DFT results

At the PBE+D3 level, In$_{2}$Ga$_{2}$SbAsBi$_{2}$ [R3m] (remark: doubtful: it includes the strain energy of another functional's geometry) shows an energy relative to the composition-weighted average of InGaSbBi and InGaAsBi in their R3m forms of 5.377 meV atom⁻¹.